First-principles data

Q: What does DFT (LDA) give for PtPdNi2Si3Ge (#6) (remark: doubtful: it includes the strain energy of another functional's geometry)?
A: The mixing enthalpy with respect to Pm PtPdNi2Si4 and Pm PtPdNi2Ge4 is -0.801 meV/atom.